{"formula": "gaseous ZrCl(NH2)3", "case": "name: triamidochlorozirconium", "xc": "ωB97M-V//ωB97X-D3(BJ)", "remark": "the ion is at best metastable", "Zr 4d contribution to the orbital occupied by the extra electron at the optimized anion geometry [%]": 60, "Zr 5s contribution to the orbital occupied by the extra electron at the optimized anion geometry [%]": 26, "N 2p contribution to the orbital occupied by the extra electron at the optimized anion geometry [%]": 5, "fraction of the relaxed anion's excess-electron orbital outside the occupied free-atom shells [%]": 6, "√⟨r²⟩ of the excess-electron orbital at the anion's equilibrium structure [Å]": 1.9}
{"formula": "4L WS2 (AbA/BcB/AbA/BcB)", "case": "site order bottom to top, uppercase = anion, symmetric double-gate doping, T_el = 300 K, fixed ions, ΔV = V_vac(top) − V_vac(bottom), each extrapolated to the midplane of the outermost atoms", "xc": "rev-vdW-DF2", "remark": "the same calculation in r2SCAN+rVV10 missed its lab check", "electrostatic potential jump at a sheet electron density of 3×10¹³ cm⁻² [mV]": -31.3}
{"formula": "an isolated pair of neutral Sn and Ir atoms", "case": "lowest electronic state found", "xc": "scalar-relativistic r2SCAN", "gap from the lowest to the next electron configuration found with the atoms 1.2 Å apart [eV]": 0.93, "gap from the lowest to the next electron configuration found with the atoms 1.3 Å apart [eV]": 0.25, "gap from the lowest to the next electron configuration found with the atoms 1.4 Å apart [eV]": 0.90, "gap from the lowest to the next electron configuration found with the atoms 1.8 Å apart [eV]": 0.14, "gap from the lowest to the next electron configuration found with the atoms 2 Å apart [eV]": 0.56, "gap from the lowest to the next electron configuration found with the atoms 2.2 Å apart [eV]": 0.69}
{"formula": "amorphous In-Ga-Zn oxide (In:Ga:Zn = 3:1:1)", "case": "In atom (with a share of the trapped electrons; neighbours O at 2.04, 2.06, 2.17 and 2.36 Å; nearest metal Ga at 2.66 Å; 1.77 Å from the defect) at an O vacancy (charge 0; the missing O was bonded to 3 In and 1 Ga; nearest metals Ga at 1.6 Å, In at 1.8 Å, In at 2.4 Å, In at 2.7 Å and In at 3.4 Å)", "xc": "DFT (r2SCAN)", "remark": "not checked against measurements; a learned potential made the glass; with the core hole its sign may differ", "initial-state In 1s core-level shift (CLS) from the mean In binding energy in the defect-free film [eV]": 0.18, "initial-state In 1s core-level shift (CLS) from the same atom's binding energy in the pristine structure [eV]": -0.07}
{"formula": "gaseous WS", "case": "name: tungsten monosulfide", "xc": "B2GP-PLYP-D3(BJ)//ωB97X-D3(BJ)", "remark": "a ground state's spin is unsure; spin-contaminated", "E_elec(S = 2) − E_elec(S = 1) [eV]": 0.23}
{"formula": "gaseous Mo(EtCp)(CO)2", "case": "name: dicarbonyl(ethylcyclopentadienyl)molybdenum", "xc": "PBE0-D3(BJ)//ωB97X-D3(BJ)", "IE_v [eV]": 7.02}
{"formula": "wurtzite-structure GaN with 8.33% of its cation sites occupied by La", "case": "(0001) epitaxial film, +3% biaxial strain, alloy modeled by one Ga44La4N48 SQS", "xc": "DFT-LDA", "remark": "not checked against measurements", "piezoelectrically stiffened longitudinal sound velocity along the c axis [km s⁻¹]": 7.18}
{"formula": "wurtzite AlN", "sg": "P63mc", "case": "B on Al's site next to a vacancy of N, in its lowest form at each charge", "xc": "DD-r2SCAN", "remark": "not checked against measurements", "lowest principal value of the elastic dipole tensor for q = -1, E_F = E_VBM (positive = expansive) [eV]": -16.6, "elastic dipole tensor, middle principal component, q = -1, E_F at VBM, positive if the defect expands the lattice [eV]": -0.3, "largest principal value of the elastic dipole tensor in charge state -1 with the Fermi level at the VBM (positive for lattice expansion) [eV]": 7.2}
{"formula": "H-covered Si(001)-(2×1) with rebonded SB step edges, apart from the reacting sites", "case": "reaction Si2H6(g) → Si2H5* + H* (dissociative adsorption) at the two atoms of the upper terrace's last dimer (bare Si and bare Si), slab model with a 4.73 nm² lateral cell", "xc": "HSE06-D3(BJ)//r2SCAN+rVV10 with a ωB97M-V cluster correction", "remark": "r2SCAN+rVV10 missed its lab check on barriers; a bare dimer is flat rather than buckled in some state", "relative energy of the transition state (zero = separated reactants) [eV]": -0.27, "reverse barrier [eV]": 2.25}
{"formula": "boron-doped zinc blende AlN, 12.5 at.% on the cation sublattice", "case": "fully relaxed Al42B6N48 supercell, one special quasi-random structure", "xc": "r2SCAN+rVV10", "average Bader charge of Al [e]": 2.49, "average Bader charge of B [e]": 2.18, "average Bader charge of N [e]": -2.45}
{"formula": "amorphous SiO2 with 4.1 OH/nm²", "case": "HfCl4 adsorbed on a full inhibitor layer of dichlorodimethylsilane (bound by SiMe2Cl2 + H* → SiC2H6Cl* + HCl; 2.8 per nm²), A = 1.45 nm², P = 10 Pa", "xc": "transition-state theory on rev-vdW-DF2//r2SCAN+rVV10", "remark": "not checked against measurements; one patch of a glass that a learned potential made; the slab has a lower form; with estimated vibrations", "log10(θ) at adsorption-desorption equilibrium for the intact molecule, 250 °C, reactions ignored": -9.9}
{"formula": "amorphous phase of InGaZnO4", "case": "reaction In-O + H2O → In-OH + H-O of one molecule with one In-O bond, for one 2.13 Å bond chosen for a low-energy transition state, attacked In bonded to 5 O, leaving O bonded to 1 Ga and 2 In at 94° and 120° to that bond", "xc": "r2SCAN+rVV10", "remark": "a learned potential made the glass; the attacked bond doesn't fully break", "zero-point energy (ZPE) contribution to the transition state energy, referenced to the isolated molecule and the empty glass [eV]": 0.01}